Computed values

We ran r2SCAN meta-GGA on the (100) surface of PtPb2 in I4/mcm, no. 140 and found that its E_surf is 0.35 J/m².
We ran r2SCAN meta-GGA on tetragonal garnet calcium metagermanate and found that its total magnetic moment per atom is 0.00 μ_B/atom.
When the (10-11) surface of Ba3SrRe2O9 in P-3m1, no. 164 is calculated with r2SCAN meta-GGA, the E_surf is 0.93 J/m².
We ran Boltzmann equation in r²SCAN+U on FeSO4 in Pnma (remark: without scattering by spins) and found that its ratio of maximum to minimum directional lattice thermal conductivity at room temperature from the Boltzmann transport equation with r2SCAN+U is 1.25, its minimum over directions of the lattice thermal conductivity κ_l at room temperature from Boltzmann transport using r2SCAN with a Hubbard U correction is 2.32 W/m·K and its r2SCAN+U direction-averaged lattice thermal conductivity κ_L at room temperature is 2.51 W/m·K.
We ran r²SCAN, from the optical spectrum on CaMgCu10 in Pmmm, no. 47 and found that its plasma frequency of the conduction electrons is 5.95 eV.
We ran Boltzmann equation in the hybrid HSE06 on InAlN2 in I-42d (temperature: 300) and found that its κ_l,avg (HSE06, T = 300 K) is 58.8 W/m·K, its HSE06-BTE phonon thermal conductivity at room temperature, minimised over all directions is 54.48 W/m·K, its max/min LTC anisotropy at room temperature (DFT-HSE06 + BTE) is 1.12, its average phonon linewidth as a percentage of frequency at room temperature from a BTE calculation at the HSE06 level is 0.36 % and its off-diagonal fraction κ_OD/κ_L at room temperature from phonon Boltzmann transport at the HSE06 level is 0.29 %.
When the (11-20) surface of aluminum monoselenide (AlSe) in R3m, no. 160 is calculated with r2SCAN meta-GGA, the E_surf is 0.73 J/m².
When zinc-blende beryllium polonide is calculated with r2SCAN meta-GGA, the BTE-calculated LTC along the a axis at room temperature using r2SCAN is 49.22 W/m·K, the phonon thermal conductivity along b at room temperature from r²SCAN Boltzmann transport calculations is 49.22 W/m·K, the c-axis lattice thermal conductivity at room temperature from the Boltzmann transport equation with r2SCAN is 49.22 W/m·K, the phonon mean free path at 50% cumulative lattice thermal conductivity at room temperature (BTE, r2SCAN) is 153.1 nm, the isotope-pure κ_ph at room temperature, averaged over directions (BTE, r2SCAN) is 49.22 W/m·K and the r2SCAN BTE 4ph share of heat-carrying phonon scattering at room temperature is 12.0 %.